Computed values

r2SCAN run on amorphous mixed oxide of indium, gallium and zinc in the atomic proportions 2:3:1, O atom (bonded to 1 In and 2 Ga; 2.67 Å from the defect) at an O vacancy holding one H (charge +1; as H on metal; the missing O was bonded to 1 In and 2 Ga; nearest metals Ga at 1.7 Å, In at 2.0 Å, Ga at 2.8 Å, Ga at 2.9 Å and Ga at 3.3 Å) (remark: not checked against measurements; a learned potential made the glass; without the cell's charged background, about 0.2 eV higher per unit of positive charge; with the core hole its sign may differ) finished: initial-state O 1s core-level binding energy shift relative to the O average in the defect-free film = -0.39 eV, O 1s BE shift (initial state only, same atom, defective minus pristine) = -0.18 eV
one-shot HSE06 on r2SCAN+rVV10 orbitals and geometries run on vacuum-separated ZrO₂ (001) slab containing 6 cation layers and constructed from the monoclinic structure (space group P21/c), uncovered surfaces, 1×2 periodic cell (remark: this method missed its lab check; the k-mesh can miss a band edge) finished: ionisation energy from the bulk band edge (mean of both faces) = 8.64 eV
RPBE run on O₂ adsorbed on the Ru(0001)(2×2)-O surface with O in hcp hollows at 1/4 ML, coverage 0.99 per nm², reacted: split into 2 × O (on Ru), 1 O-O bond opened (remark: not checked against measurements; other products may be lower) finished: adsorption energy with surface reaction, referenced to the gas-phase molecule (exothermic negative) = -3.84 eV
RPBE ΔSCF on r2SCAN+rVV10 geometries run on bare Ir(111) surface, surface Ir atom (bonded to 9 Ir, and to Cl of the adsorbate; 0.1 Å above the adsorbate-free surface's top heavy atom) beside intact adsorbed MoO2Cl2, coverage 0.98 × 10¹⁴ cm⁻² (remark: its lab check passed, but had no case like this; partly dissociated, with a bond stretched by over 18%; at best metastable, as a reacted form is lower) finished: iridium 4f7/2 electron binding energy below the Fermi level after calibration against a single experimental peak = 60.63 eV, XPS chemical shift of Ir 4f7/2 from the substrate component = -0.18 eV
r2SCAN-D4//ωB97X-D3(BJ) run on dissociative ionization of gaseous SiH₂ into SiH + H⁺ + 2 e⁻ by electron impact (remark: not checked against measurements) finished: 0 K thermochemical threshold energy = 16.72 eV
PBEsol run on W, at the r2SCAN equilibrium geometry finished: ballistic conductance per unit area across the (001) plane = 0.963 ×10¹⁵ S/m², ballistic conductance per unit area across the (110) plane = 0.884 ×10¹⁵ S/m², ballistic conductance per unit area across the (111) plane = 0.928 ×10¹⁵ S/m²
HISS run on N vacancy close to the Si(001)/Si₄O₅N₂ interface, depth 1.9 Å in a-Si₄O₅N₂ from interface 2, site with 3 Si bonds, Fermi level at the Si valence-band maximum, referenced to N₂ molecules (remark: one site in one model; not checked against measurements) finished: E_form(q = -1) = 6.98 eV
RPBE ΔSCF on r2SCAN+rVV10 geometries run on half-monolayer (2×1) phase of O in triply coordinated sites on Mo(110), surface Mo atom (bonded to 2 O and 10 Mo, and to N of the adsorbate; 1.0 Å below the adsorbate-free surface's top heavy atom) beside intact adsorbed imidazole, coverage 0.89 × 10¹⁴ cm⁻² (remark: its lab check passed, but had no case like this; at best metastable, as a reacted form is lower) finished: molybdenum 3d5/2 electron binding energy below the Fermi level after calibration against a single experimental peak = 228.36 eV, XPS chemical shift of Mo 3d5/2 from the substrate component = 0.47 eV
scalar-relativistic ωB97M-V run on an isolated pair of neutral Li and Ru atoms, lowest electronic state found, relative to the separate atoms (remark: not checked against measurements) finished: potential energy of interaction with the atoms 0.1 Å apart = 8970.0 eV, potential energy of interaction with the atoms 0.125 Å apart = 6181.1 eV, potential energy of interaction with the atoms 0.15 Å apart = 4471.7 eV, potential energy of interaction with the atoms 0.2 Å apart = 2618.1 eV, potential energy of interaction with the atoms 0.25 Å apart = 1700.4 eV, potential energy of interaction with the atoms 0.3 Å apart = 1158.3 eV
r2SCAN run on InGaZnO₄ (amorphous), Zn atom (with a share of the trapped electrons; neighbours O at 1.94, 1.96 and 2.09 Å; nearest metal In at 2.66 Å; 1.96 Å from the defect) at an O vacancy (charge 0; the missing O was bonded to 1 In, 2 Ga and 1 Zn; nearest metals In at 1.6 Å, Zn at 2.0 Å, Ga at 2.3 Å, Ga at 2.5 Å and Ga at 2.8 Å) (remark: a learned potential made the glass) finished: s-electron gain inside the atomic sphere vs. the same atom with no defect = 0.06
r2SCAN run on alpha-Al₂O₃ (R3̄c), Pt_Al center, q = +1 finished: on-site spring constant k_min of platinum in the most compliant direction = 49.3 eV/Å², Pt self-force constant in the principal direction of intermediate stiffness = 53.8 eV/Å², on-site force constant of Pt along the stiffest direction = 53.8 eV/Å²
r2SCAN with HSE06 band edges run on sinoite (Si₂ON₂), Sb_Si center (remark: a charge may not be stable; the carriers may be the host's own; a further charge may be stable; this method missed its lab check) finished: lowest stable charge state q = -4 e
detailed balance with unit sticking on rev-vdW-DF2 run on SiCl3I adsorbed on Si-terminated tetragonal WSi2(112) (remark: this method missed its lab check on binding energies) finished: base-10 logarithm of the desorption rate constant in s⁻¹ at 200 °C = 11.8, base-10 logarithm of the desorption rate constant in s⁻¹ at 300 °C = 12.5, base-10 logarithm of the desorption rate constant in s⁻¹ at 400 °C = 13.1
r2SCAN + T-matrix and Boltzmann transport run on zinc-blende InP (F-43m), C on In's site, charge +1, no free-carrier scattering, 1e20 defects/cm³ (remark: this method missed its lab check on dopants that give free carriers; the defect's scattering is probably a little low) finished: loss of lattice thermal conductivity (LTC) at 300 K = 61 %, defect-induced thermal resistivity at 300 K = 25 m K/kW
B2GP-PLYP-D3(BJ)//ωB97X-D3(BJ) run on gas-phase negative ion formation via e⁻ + BeI₂ → BeI⁻ + I (remark: not checked against measurements) finished: 0 K thermochemical threshold energy = 2.63 eV
HSE06 run on ordered Hf₀.₅Zr₀.₅O₂ (Pc), Sb_Hf center, polar orthorhombic phase, Hf and Zr in alternate (001) planes, charge -2, spin 1/2, about C1 symmetry, nucleus: O with 1 Hf at 2.01 Å and 2 Zr at 2.08 to 2.17 Å, 2.17 Å from the atom with the most spin (remark: this charge is never the stable one; a lower, rearranged state exists) finished: smallest-magnitude principal value of the ¹⁷O hyperfine tensor = 3.06 MHz, ¹⁷O A-tensor eigenvalue of intermediate magnitude = 4.67 MHz, largest-magnitude principal value of the ¹⁷O hyperfine tensor = -11.3 MHz, core correction A1c to the ¹⁷O Fermi-contact hyperfine coupling = 2.30 MHz
HSE06+D3(BJ) run on an S vacancy near the interface of amorphous HfO2 on monolayer MoS2, 1.5 Å into the monolayer MoS2 from interface 1, total charge +1, reaction: H in the S vacancy → the vacancy + H on a nearby anion (remark: one path at one site in one model; not checked against measurements) finished: forward activation energy = 1.54 eV
r2SCAN with HSE06 band edges run on rutile MgF2 (P42/mnm), Zr on Mg's site, in the growth that favours it most, with chemical potentials relative to the elements of 0 eV for Zr and -1.38 eV for Mg (remark: not checked against measurements) finished: E_form at the VBM (q = +1) = -5.25 eV, E_form at the VBM (q = 0) = 2.54 eV, E_form at the VBM (q = -1) = 12.14 eV, E_form at the VBM (q = -2) = 21.78 eV
PW6B95-D3(BJ)//ωB97X-D3(BJ) run on product complex for the gas-phase protonolysis reaction TaF₅ + HI → TaF₄I + HF, spin multiplicity 1 (remark: not checked against measurements) finished: enthalpy minus the summed enthalpies of the isolated reactants, all at 298 K = 14.4 kJ mol⁻¹
PBEsol ΔSCF on r2SCAN+rVV10 geometries run on structurally distorted (100)-oriented cubic TaN with a bare surface, C atom (in C5H7O; bonded to H and 2 C) of reacted acetylacetone (enol) (split into C5H7O (on Ta) and OH (on Ta)), coverage 0.65 × 10¹⁴ cm⁻² (remark: not checked against measurements; the thin slab distorts; the surface is metastable, as it has a lower form; the slab is probably too thin, so it may be 0.4 eV off; other products may be lower) finished: core-level C 1s binding-energy shift (relative to C bonded to H and 2 C in gaseous Hacac, after adding the adsorbate-free surface's work function) = -2.77 eV
ωB97M-V//r2SCAN+rVV10 run on H-covered Si(001)-2×1, with one C atom just under the site, reaction H* + H* → H2(g) (recombinative desorption) at neighbouring atoms of two dimers in one row (Si-H and Si-H), slab model with a 2.36 nm² lateral cell (remark: r2SCAN+rVV10 missed its lab check on barriers) finished: activation energy = 3.29 eV, activation energy of the reverse reaction starting from the adsorbed products = 0.57 eV
PBEsol run on wurtzite ZnO with Mg on 8.33% of the cation sites, stress-free, one quasi-random Zn44Mg4O48 cell, single domain (remark: not checked against measurements) finished: piezoelectric stress constant e33 = 1.27 C m⁻², piezoelectric stress constant e31 = -0.64 C m⁻², piezoelectric stress constant e15 = -0.49 C m⁻², effective piezoelectric stress coefficient e31,f of a clamped film = -1.29 C m⁻²
r2SCAN+rVV10 run on fluorinated anatase TiO2(001), with 4.7 terminal F per nm², surface O atom (bonded to 3 Ti; 3.4 Å below the surface's top heavy atom; one of 6 alike) (remark: the real surface's full reconstruction is left out) finished: d_min(O–Ti) = 1.94 angstrom, length of the longest oxygen–titanium bond = 2.02 angstrom
ωB97M-V//ωB97X-D3(BJ) run on gas-phase abstraction Ir(EtCp)(chd) + OH → Ir(cyclo[C(CH2CH2)CHCHCHCH])(chd) + H2O, chd: 1,3-cyclohexadiene (remark: this method missed its lab check on transition metals' reaction enthalpies) finished: enthalpy change of the reaction at 298 K = -66.7 kJ mol⁻¹, Gibbs free energy of reaction at 100 °C and 1 bar = -71.7 kJ mol⁻¹, Gibbs free energy of reaction at 200 °C and 1 bar = -73.4 kJ mol⁻¹, Gibbs free energy of reaction at 300 °C and 1 bar = -75.1 kJ mol⁻¹, Gibbs free energy of reaction at 400 °C and 1 bar = -77.0 kJ mol⁻¹
harmonic transition-state theory on r2SCAN+rVV10//rev-vdW-DF2 run on elementary step MoBr₂* → MoBr* + Br* on the Si termination of tetragonal MoSi₂(112) at 12.1 nm⁻² O precoverage, slab area 1.24 × 10⁻¹⁴ cm² per cell (remark: the same calculation in rev-vdW-DF2 missed its lab check on clean surfaces' barriers; the surface itself rearranges; the layer rearranges into a higher form than its reference, and a lower one may exist; the layer has a lower arrangement that the search missed; the saddle has no imaginary mode on a rigid slab; may include a further rebuilding of the surface; the products may have a lower form, or attract) finished: log10 of the backward rate constant in site⁻¹ s⁻¹ at 300 °C and unit coverages = 3.9
RPBE + dilute-defect thermodynamics run on Al-Sc compound Al₃Sc (Pm3̄m), V_Sc center (remark: the same calculation in r2SCAN missed its lab check on diffusion in compounds) finished: apparent activation energy of defect formation at 300 °C in the perfectly stoichiometric compound = 1.08 eV, Arrhenius formation energy at 300 °C in Al-rich material (0.2 at.% excess Al) = -0.02 eV, Arrhenius formation energy at 300 °C in Sc-rich material (0.2 at.% excess Sc) = 2.22 eV
r2SCAN+rVV10 run on hydroxylated monoclinic HfO2(-111), with 2.3 terminal OH and 2.3 bridging OH per nm², after replacing 4.6 OH per nm² by F, reaction OH(surface) + 1/2 F2(g) → F(surface) + 1/2 O2(g) + 1/2 H2(g), 1.31 nm² cell (remark: not checked against measurements) finished: mean differential reaction energy over the range from zero to this coverage = -0.77 eV
ωB97X-D3(BJ) run on gaseous Zr(OtBu)4, name: tetrakis(tert-butoxo)zirconium finished: zero-point vibrational energy (ZPVE) = 13.703 eV
r2SCAN+rVV10 run on TiN(111) surface with a full O monolayer at bulk-continuation N sites, one in three O present as O-H, aniline adsorbed, 0.93 nm² of surface per supercell finished: difference in cell dipole moment, after minus before adsorption (positive if its positive end points outward) = 0.32 e Å, work-function shift on adsorption = -0.62 eV, zero-point energy (ZPE) contribution to the adsorption energy = 0.04 eV, adsorption entropy from harmonic vibrational frequencies at 250 °C and 1 bar = -174 J/(mol K)
ωB97M-V//ωB97X-D3(BJ) run on Ba + F dissociation channel of the isolated BaF molecule (remark: not checked against measurements) finished: bond cleavage energy at 0 K = 5.86 eV
HSE06 run on ordered Ge₀.₂₅Si₀.₇₅ (P4̄m2), Znᵢ center, ordered phase of the alloy finished: nearest-neighbour Zn–Si distance, charge state +2 = 2.49 angstrom, nearest-neighbour Zn–Si distance, charge state 0 = 2.45 angstrom
LAK on r2SCAN geometries run on amorphous mixed oxide of indium, gallium and zinc in the atomic proportions 5:1:6, Zn atom (bonded to 5 O; to 4 O without the defect; 2.52 Å from the defect) at interstitial H (charge -1; as a hydroxyl; nearest metals Zn at 2.4 Å, Zn at 2.5 Å, In at 2.5 Å, Zn at 2.5 Å and In at 2.9 Å) (remark: such values missed their lab check; a learned potential made the glass; metals trap two of the electrons, and in HSE06 such forms are almost never as stable as charge +1; includes a lasting rearrangement of the glass) finished: QCC C_Q for Zn-67 = 30.4 MHz